DFT results

[r2SCAN+rVV10] Cd(H₂PO₃)₂·H₂O (space group P1̄): energy per unit area required to peel a layer from the bulk = 33.3 meV/Å², E_exfoliation = 51 meV atom⁻¹, interlayer binding energy without relaxation of the isolated layer = 74.1 meV/Å², IE (monolayer) = 6.77 eV
[r2SCAN] Ho₃FeB₇ (space group Cmcm), (0 1 0) face, top layer 2 B, then Ho and, on the other side, top layer 2 B, then 2 Ho: mean E_surf = 1.97 J/m², mean tensile surface stress averaged over in-plane directions = 3.4 N/m
[r2SCAN] D024 ZrPt₃ (space group P6₃/mmc), (101̄0) face, top layer ZrPt, then 4 Pt: vacuum work function = 4.68 eV
[r2SCAN with HSE06 band edges] 4H-SiC, B-for-C substitution, 2a site at (0, 0, 0.19): zero-phonon energy for electron capture at a centre of charge 0 = 2.28 eV, reorganisation energy λ for electron capture by a centre of charge 0 = 0.22 eV, mean phonon energy of the q → q − 1 electron-capture transition with q = 0 = 89 meV, lower-bound estimate of the Huang–Rhys parameter S for electron trapping in charge state 0 = 2.5, classical barrier for nonradiative electron capture in the 0 charge state = 4.83 eV, E_em (radiative e⁻ capture, initial charge 0) = 2.06 eV
[r2SCAN] L12 FePd₃, (1 0 0) face, top layer FePd, then 2 Pd: vacuum work function = 4.69 eV
[r2SCAN] c-BAs, complex of a Si-for-As substitution and a Si-for-B substitution: energy of the lowest-lying structure found with net charge 0 and pair distance 3.97 Å, referenced to the closest pair = 0.30 eV
[r2SCAN with HSE06 band edges] Mg₃WO₆ (space group R3̄), F-for-O substitution, 18f site, fractional coordinates 0.02, 0.2, 0.4 (remark: further charges may be stable): E(0/+) - E_VBM = 3.58 eV, donor ionization energy (0/+) = 1.23 eV
[r2SCAN+rVV10] Cu₂Cd₀.₂Zn₀.₈GeTe₄ (space group I4̄2m), random-alloy phase: formation energy from the elements = -0.20 eV/atom